Calculated properties

| crystal | space group | system | observed | theory | remark | result |
|---|---|---|---|---|---|---|
| WMoS2Te2 | P3m1 | Cl_{S} center (site 4 of 4), 8.33% Cl substitution | - | PBE+D3(BJ) | - | a 3.319 angstrom; cell length c 25.88 angstrom; ⟨d⟩ from the doped site to its 3 NNs 2.537 angstrom; change in cell volume per atom 0.199 % |
| CoNi2Si6 | P-3m1 | neutral Si-on-Co antisite, 36-atom cell, from the pure elements | - | LDA | doubtful: it includes the strain energy of another functional's geometry | defect formation enthalpy ΔH_f 3.55 eV |
| (1 1 0)-oriented CoAu surface | P4/mmm | 5.9 Å thick film | - | PET-OMat-S (machine-learned potential) | - | surface formation energy 1.39 J m-2 |
| RuMnO4 | Cmmm | (010) surface, 6.4 Å film | - | GGA-PBE | doubtful | average DOS within approximately ±0.2 eV of the Fermi level 0.422 states/eV per atom; spin polarization near E_F 40.91 %; maximum site-projected spin moment 2.665 μB |
| alpha-Ga2O3 | R-3c | (0001) surface, 4.5 Å film | Ga2O3 (β): electron affinity = 4 eV (bulk) | PBEsol+D3 | - | electron affinity (EA) 3.74 eV |
| thiogallate-type CdAl2Se4 | - | Bi_{Cd} center, substituted fraction x = 1/5 | - | r²SCAN | - | energy of substitution 2.47 eV |
| GaAl3N4 | P-43m | neutral N vacancy, 32-atom cell | - | GGA-PBE | - | total spin magnetic moment of the cell 1 μB; maximum site-projected spin moment 0.227 μB |
| CuInTe2 | I-42d | (110) surface, 8.7 Å film | - | GGA-PBEsol | - | VBM depth below vacuum 4.73 eV |
| PdSeS | Pca2_1 | V_{Pd}[0] center, periodic cell with 24 atoms | - | r2SCAN+rVV10 | - | mean radial displacement of the defect's first coordination shell (positive outward) 0.046 angstrom; largest displacement of a host atom 0.241 angstrom |
| (1 1 1)-oriented L12 Pd3Fe surface | - | 8.8 Å thick film | - | MEAM (force field) | - | surface formation energy 1.78 J m-2 |
| Pb5S4Se | C2/m | (100) surface, 18.5 Å film | - | GGA-PBE | - | VBM depth below vacuum 4.57 eV |
| CsLiBr2 | P4/nmm | neutral Li vacancy, 32-atom cell | - | GGA-PBE | - | mean radial displacement of the defect's first coordination shell (positive outward) 0.177 angstrom; largest displacement of a host atom 0.268 angstrom |
| (0 0 1)-oriented InGaS3 surface | C2/m | 14.0 Å thick film | - | r²SCAN | - | electron affinity (EA) 5.70 eV |
| InGa2P3 | Cmc2_1 | - | - | GGA-PBE | - | mean atomic volume 22.6 Å^3/atom |
| (0 0 1)-oriented cubic ZrN surface | - | 13.8 Å thick film | - | GGA-PBEsol | doubtful: it includes the strain energy of another functional's geometry | surface formation energy 1.61 J m-2 |
| Co2GeSi | P2_1 | - | - | MACE-MPA-0 (machine-learned potential) | - | mean atomic volume 11.5 Å^3/atom |